According to PBEsol ΔSCF on r2SCAN+rVV10 geometries, an O atom (in O2; bonded to O, and to Si of the surface) of reacted O3 (split into CH3O (with CH3 from the slab, with no bond to the surface) and O2 (on C and Si)) on SiO$_{2}$ (amorphous, Si-CH$_{3}$ coverage 4.1 nm⁻²) (coverage 0.69 per nm²) (remark: its lab check passed, but had no case like this; one small patch, and a learned potential made the glass; other products may be lower) has an E$_{B}$(O 1s) (adsorbate-free surface E$_{vac}$ = 0, calibrated to one experimental line) of 538.09 eV and an O 1s BE shift from the substrate signal of 0.79 eV.
According to rev-vdW-DF2, ZrCp(NMe2)3 adsorbed on bare Co(0001) (coverage 0.68 per nm², intact) (remark: the same calculation in r2SCAN+rVV10 missed its lab check) has an adsorption energy, defined as E(adsorbate/surface) − E(surface) − E(free adsorbate) of -1.99 eV.
According to rev-vdW-DF2//r2SCAN+rVV10, the etch step *ReBr2 + *Br → ReBr3(g) (the Re is an adatom, and takes Br from the terrace) on Re(0001) with 3.8 Br/nm² on the terrace (1.05 nm² cell) (remark: not checked against measurements; other bonds change too) has an activation energy barrier of 0.90 eV and a reverse activation energy from the adsorbed products of 0.05 eV.
According to r²SCAN, an O atom (bonded to 3 In and 1 Ga; 3.61 Å from the defect) at an O vacancy (charge +2; the missing O was bonded to 2 In and 1 Ga; nearest metals Ga at 1.8 Å, In at 2.5 Å, In at 2.6 Å, In at 2.9 Å and In at 3.4 Å) in amorphous In-Ga oxide (In:Ga = 2:1) (remark: such values missed their lab check; a learned potential made the glass; includes a lasting rearrangement of the glass) has an electric quadrupole coupling constant C_Q of the O-17 nucleus of -2.77 MHz and a quadrupolar asymmetry parameter η$_{Q}$ of 0.12.
At the HSE06 ΔSCF on r2SCAN+rVV10 geometries level, an N atom (bonded to 2 C and Si, and to Mg of the surface) of intact adsorbed SiMe3(NMe2) on clean (100)-oriented MgO surface (coverage 0.71 per nm²) (remark: its lab check passed, but had no case like this) shows an E$_{B}$(N 1s) (adsorbate-free surface E$_{vac}$ = 0, calibrated to one experimental line) of 403.76 eV.
According to rev-vdW-DF2, cyclo[C(CHCH)CHCHCHCH] adsorbed on Al-terminated RuAl(100) has a q$_{Bader}$(ads) of -1.69 e, a ΔΦ (after minus before adsorption) at one adsorbate per 1.07 nm² of 0.28 eV and a top harmonic vibrational frequency of the adsorbed species of 3106 cm-1.
According to HSE06 on r2SCAN+rVV10 geometries, nitrogen substituted for oxygen at the head-to-tail 90° domain wall on the (011) plane of Hf$_{0.5}$Zr$_{0.5}$O$_{2}$ (space group Pca2_1) (a twin that exchanges b and c, by the operation (a,c,b), cations ordered in planes that alternate along a, charge -1, defect at (0.25, 0.75, 0.75) of the non-polar parent's cell, 3-fold O site, one defect per 75 Å² of wall) (remark: not checked against measurements; the periodic cell distorts the wall's potential step; the wall slides freely from some places; uncorrected for its images' field, which can attract the wall) has a binding energy between defect and domain wall, E$_{b}$ > 0 for attraction of 0.130 eV.
At the r2SCAN-D4//ωB97X-D3(BJ) level, the gas-phase ion-pair formation e⁻ + SnMe3(OPh) → SnMe2(OPh)⁺ (rearranged) + CH3⁻ + e⁻ (remark: not checked against measurements) shows a thermochemical onset at 0 K of 9.31 eV.
At the ωB97M-V//ωB97X-D3(BJ) level, the breakup of free C$_{5}$F$_{10}$O⁺ into the CF$_{3}$⁺ fragment ion and its neutral partner (CF$_{3}$)$_{2}$CFCO (parent molecule: perfluoro(3-methyl-2-butanone)) (remark: not checked against measurements) shows an energy change on dissociation at 0 K of 1.26 eV.
According to ωB97M-V/SMD//B3LYP-D4, the aqueous cleavage of the Si-N bond of Si(NH2)3-N(CH3)2 (a cluster model of SiCN) by H3PO4 (3 further explicit waters, etchant at 1 mol/L, associative path) (remark: this method missed its lab check; probably overstates the barrier, as another protonated group would leave first; ωB97M-V's Si-N barriers are far below those from measured etch rates) has a Gibbs free energy barrier at 25 °C (largest rise from the reactants or any preceding minimum) of 48.4 kJ/mol and a log10(k$_{Eyring}$/s⁻¹) per bond at 25 °C with 1 mol/L etchant of 4.3.
At the PBE0-D3(BJ)//ωB97X-D3(BJ) level, the gas-phase dissociation SiCl2(NH2) → SiCl(NH2) + Cl (remark: not checked against measurements) shows a bond dissociation energy D_0 of 2.86 eV.
At the TASK on r2SCAN+rVV10 geometries level, N-doped 2H-MoSe$_{2}$ (P63/mmc, 6.25% of Se sites substituted, 2.0×10²¹ cm⁻³) (bulk layered crystal, periodic array of neutral dopants, at the undoped r2SCAN+rVV10 lattice, no spin-orbit coupling) (remark: not checked against measurements; its carriers are neither clearly free nor bound; the valence band edge is ill-defined) shows a computed mean energy of the second-lowest impurity band in the gap (above the valence band edge) of 1.20 eV, a computed bottom of the second-lowest impurity band in the gap (above the valence band edge) of 0.79 eV, a computed top of the second-lowest impurity band in the gap (above the valence band edge) of 1.39 eV, a filling of the second-lowest impurity band in the gap of 0.0 %, a share on N of the second-lowest impurity band in the gap of 0.0 % and a share on N's neighbors of the second-lowest impurity band in the gap of 73 %.